Within r2SCAN+rVV10, Ag<sub>2</sub>SnS<sub>2</sub>Te (Cmc2<sub>1</sub>, No. 36) is found to have a calculated bandgap energy of 0.6 eV.
Within r²SCAN, stannite Cu2HgSnSe4 (I-42m) (-2% biaxial strain in the (001) plane) is found to have an energy difference ΔE with respect to the unstrained lattice of 3.990 meV atom⁻¹ and a half-trace of the in-plane stress tensor (compression negative) of -1.250 GPa.
Within PET-OMat-S (machine-learned potential), TiFeNiGa (F-43m, No. 216) (remark: not the ground state) is found to have a G<sub>Hill</sub> of 46.33 GPa, an E<sub>Hill</sub> of 127.3 GPa, a C<sub>11</sub> of 183.8 GPa, a C<sub>12</sub> of 159.8 GPa, a C<sub>44</sub> of 103.9 GPa and an isotropic Poisson ratio (VRH) of 0.374.
AlInBi<sub>4</sub>Se<sub>8</sub> (P2/m, No. 10) (+2% strain applied along the [100] axis) was studied in PBEsol+D3(BJ), where its calculated bandgap energy equals 0.0 eV.
RhTi<sub>7</sub> (Fm-3m, No. 225) was studied in HSE (remark: doubtful: it includes the strain energy of another functional's geometry), where its E<sub>form</sub> equals 0.0 eV atom⁻¹.
Within HSE, In<sub>2</sub>Ga<sub>5</sub>P<sub>7</sub> (R3m, No. 160) (+4.5% strain applied along the [0001] axis) is found to have a calculated bandgap energy of 1.3 eV.
Zr<sub>4</sub>N<sub>2</sub>O<sub>5</sub> (I4cm, No. 108) (+2% biaxial strain parallel to (110)) was studied in GGA-PBEsol, where its static dielectric constant κ equals 30.
Within GGA-PBEsol, MgHgZn<sub>2</sub>Te<sub>4</sub> (Ama2, No. 40) is found to have an average electron effective mass of 0.07 m₀.